Computed values

Calculations on HfCl4 adsorbed on a full inhibitor layer of dichlorodimethylsilane (bound by SiMe2Cl2 → SiC2H6* + 2 Cl*; 2.0 per nm²), less one molecule per cell, on clean W(110) (at a gas pressure of 10 Pa, in a 1.48 nm² simulation cell) with transition-state theory on r2SCAN+rVV10 (remark: not checked against measurements; the inhibitors move aside, over an unknown barrier; with estimated vibrations) yield a log10 of the equilibrium fractional coverage by the intact molecule, ignoring reactions (250 °C) of 0.0.
Calculations on bis(cyclopentadienyl)ruthenium adsorbed on a full inhibitor layer of trimethoxy(propyl)silane (bound by Si(nPr)(OMe)3 + H* → SiC5H13O2* + CH4O; 2.8 per nm²) on a-SiO$_{2}$ slab with 4.1 surface OH per nm² (at a gas pressure of 10 Pa, in a 1.45 nm² simulation cell) with transition-state theory on rev-vdW-DF2//r2SCAN+rVV10 (remark: not checked against measurements; one patch of a glass that a learned potential made; the slab has a lower form; with estimated vibrations) yield a log10 of the equilibrium fractional coverage by the intact molecule, ignoring reactions (250 °C) of -8.5.
With transition-state theory on ωB97M-V//r2SCAN+rVV10, we obtain for BCl3 adsorbed on a-HfO$_{2}$ slab with 6.7 surface OH per nm² (at a gas pressure of 10 Pa, in a 1.19 nm² simulation cell) (remark: not checked against measurements; includes a surface proton's move; one patch of a glass that a learned potential made) a log10 of the equilibrium fractional coverage by the intact molecule, ignoring reactions (250 °C) of 0.0.
Calculations on H2 adsorbed on clean Ru(10-10) (at a gas pressure of 10 Pa, in a 0.92 nm² simulation cell) with transition-state theory on rev-vdW-DF2//r2SCAN+rVV10 (remark: this method missed its lab check on desorption; its electronic state is in doubt; r2SCAN+rVV10's magnetism here may be an artefact; the adsorbed molecule has a nearly broken bond) yield a log10 of the equilibrium fractional coverage by the intact molecule, ignoring reactions (250 °C) of -4.1.
With transition-state theory on r2SCAN+rVV10, we obtain for bis(dimethylamino)dimethylsilane adsorbed on pristine TiN(100) (at a gas pressure of 10 Pa, in a 1.16 nm² simulation cell) (remark: not checked against measurements) a log10 of the equilibrium fractional coverage by the intact molecule, ignoring reactions (250 °C) of -3.5.
With transition-state theory on HSE06-D3(BJ)//r2SCAN+rVV10, we obtain for MoCl5 adsorbed on a full inhibitor layer of trichloro(propyl)silane (bound by Si(nPr)Cl3 + H* → SiC3H7Cl2* + HCl; 2.6 per nm²) on amorphous Si3N4 with 4.3 NH2 and 4.3 NH per nm² (1.16 nm² cell, gas at 10 Pa) (remark: not checked against measurements; its electronic state is in doubt; one patch of a glass that a learned potential made; the slab has a lower form; with estimated vibrations) a log10 of the equilibrium fractional coverage by the intact molecule, ignoring reactions (400 °C) of -8.2.
With transition-state theory on optB88-vdW//r2SCAN+rVV10, we obtain for HfCl4 adsorbed on a full inhibitor layer of methanesulfonic acid (bound by MeSO3H → CH3SO3* + ½ H2; 5.4 per nm²), less one molecule per cell, on clean Cu(111) (at a gas pressure of 10 Pa, in a 1.48 nm² simulation cell) (remark: not checked against measurements; the inhibitors move aside, over an unknown barrier; the reference layer relaxed to a lower form; with estimated vibrations) a log10 of the equilibrium fractional coverage by the intact molecule, ignoring reactions (250 °C) of 0.0.
Calculations on MoO2Cl2 adsorbed on a full inhibitor layer of isopropanol (bound by iPrOH + OH* → C3H7O* + H2O; 3.6 per nm²), less one molecule per cell, on amorphous Al2O3 with 7.2 OH per nm² (1.11 nm² cell, gas at 10 Pa) with transition-state theory on rev-vdW-DF2//r2SCAN+rVV10 (remark: not checked against measurements; one patch of a glass that a learned potential made; the slab has a lower form; with estimated vibrations) yield a log10 of the equilibrium fractional coverage by the intact molecule, ignoring reactions (400 °C) of -6.2.